{"formula": "lacunar spinel Mo₄AlS₈", "sg": "F4̄3m", "xc": "PET-OMat-S (machine-learned potential)", "formation energy [eV per atom]": -0.88}
{"formula": "Nb₂Se₅", "sg": "P2/m", "xc": "TPSS", "remark": "doubtful: it includes the strain energy of another functional's geometry", "formation energy [eV per atom]": -0.42}
{"formula": "CdMgSSe", "sg": "P3m1", "xc": "vdW-DF-cx", "remark": "without LO-TO splitting", "highest Γ-point phonon frequency [cm-1]": 322}
{"formula": "Sr₂TiSnO₆", "sg": "P4/mmm", "xc": "PBE", "c33 [GPa]": 296.0, "c44 [GPa]": 91.61}
{"formula": "ordered AlP₀.₅As₀.₅", "sg": "P3m1", "case": "-4.5% equibiaxial strain in (112̄0), other strain components zero", "xc": "PBEsol", "effective mass of electrons [m_0]": 0.33}
{"formula": "NaHSeO₄ (sodium hydrogen selenate)", "sg": "P2₁/c", "xc": "r²SCAN", "remark": "doubtful", "harmonic mean of the directional hole effective masses [m_0]": 6.478}
{"formula": "Bi2O2S", "sg": "I4/mmm", "xc": "PBE0@PBE", "theoretical lowest direct bandgap [eV]": 2.927}
{"formula": "Y2InGaO6", "sg": "P-6m2", "case": "on the lattice of Sc2InGaO6", "xc": "PBEsol", "effective mass of electrons [m_0]": 0.41}
{"formula": "SnSiGeO₆", "sg": "P2", "xc": "TPSS", "remark": "doubtful: it includes the strain energy of another functional's geometry", "formation energy [eV per atom]": -1.89}
{"formula": "NaGeI3", "sg": "Pm-3m", "xc": "PBEsol", "V/N [Å³/atom]": 38.1}
{"formula": "CdSnO₂", "sg": "P4mm", "xc": "rVV10", "theoretical lowest direct bandgap [eV]": 1.216}
{"formula": "IrCo₂", "sg": "P3m1", "case": "ε_[11̄00] = +0.5%, uniaxial", "xc": "PBE", "DOS near E_F (about ±0.4 eV) [states/eV per atom]": 1.162, "highest spin magnetic moment among all atomic sites [μ_B]": 1.721, "strain energy [meV per atom]": 0.354, "tension-positive uniaxial stress [GPa]": 1.788}